compound, system, method, remark, result
CHCCHC adsorbed on Ir(211), -, rev-vdW-DF2, -, "shortest interfacial C–Ir bond, adsorbate C to surface Ir 1.99 Å; longest C-C bond length in the adsorbate 1.46 Å; carbon–hydrogen bond length in the adsorbate 1.10 Å"
monoclinic Ga2O3, "Ga-Al pair (Ga_i–Al_Ga), charge +1, on the Ga site with 4 O at 1.84 to 1.87 Å, atom: Al with 4 O at 1.72 to 1.83 Å and 1 Ga at 2.60 Å, part of the defect", PBEsol ΔSCF on r²SCAN geometries, "such values missed their lab check, which had only other elements", Al 2p BE shift referenced to the aluminum-on-gallium defect with charge 0 0.09 eV
adsorbed cyclic CH2CH2CH2CH2CH2 on the TiN(100) surface exposing both N and Ti, -, optB88-vdW//rev-vdW-DF2, the same calculation in rev-vdW-DF2 missed its lab check on binding energies, Gibbs free energy change on adsorption (harmonic) at 200 °C and 10 Pa 0.58 eV; Gibbs free energy change on adsorption (harmonic) at 300 °C and 10 Pa 0.81 eV; Gibbs free energy change on adsorption (harmonic) at 400 °C and 10 Pa 1.04 eV
gaseous NbO2(OH)⁻, "doublet, anion of: hydroxodioxoniobium", ωB97X-D3(BJ), -, zero-point vibrational energy 0.492 eV; lowest harmonic wavenumber ν̃_min 143 cm-1; highest ν_harm 3937 cm-1
amorphous InGaZnO4 (cooled at 3 K/ps), "In atom (neighbours O at 2.05, 2.08, 2.08, 2.27 and 2.48 Å; nearest metal In at 3.17 Å; 4.04 Å from the defect) at an O vacancy (charge +1; the missing O was bonded to 2 In and 1 Zn; nearest metals In at 2.0 Å, In at 2.1 Å, Zn at 2.1 Å, Ga at 2.9 Å and Zn at 3.4 Å)", HSE06 on r²SCAN geometries, a learned potential made the glass; this form is never the stable one in HSE06, l = 0 component of the spin population in the atom's PAW augmentation sphere 0.005 electrons; α minus β p-electron population in the atom's PAW sphere 0.003 electrons; d-projected spin population within the atomic PAW sphere 0.001 electrons
amorphous SiO2 with 4.1 OH per nm², "reaction Mo(PhEt)2 → Mo(PhEt)* + PhEt (Mo(PhEt)2 = bis(ethylbenzene)molybdenum), 1.45 nm² cell, gas at 10 Pa", transition-state theory on rev-vdW-DF2//r²SCAN+rVV10, "this method missed its lab check on sticking probabilities; a lower path may exist; from a constrained structure, not a true saddle; one patch of a glass that a learned potential made; the slab has a lower form; with estimated vibrations", "common logarithm of the forward reaction rate coefficient (per second, from the adsorbed state) at 250 °C -9.3"
β-Si3N4, "Rh in an interstitial position, overall spin moment 0 μB when the defect charge is -1, 1 μB when it is -2", HISS, one charge is never the lowest (negative U), configuration coordinate displacement ΔQ for the -1/-2 transition 2.67 amu^½ Å; ΔR_max between charge states -1 and -2 0.18 Å
bare W(110), "reaction [C2H5O]* + HfI4 → I* + [C2H5O]HfI3 at a full inhibitor layer of ethanol (bound by EtOH → C2H5O* + ½ H2; 6.7 per nm²), less one molecule per cell,, 1.48 nm² cell, gas at 10 Pa", transition-state theory on optB88-vdW//r²SCAN+rVV10, "not checked against measurements; a lower path may exist; from a constrained structure, not a true saddle; the reference layer relaxed to a lower form; the top may be a constrained point on the way into the layer; with estimated vibrations", "common logarithm of the forward reaction rate coefficient (per second, from the adsorbed state) at 250 °C -7.6"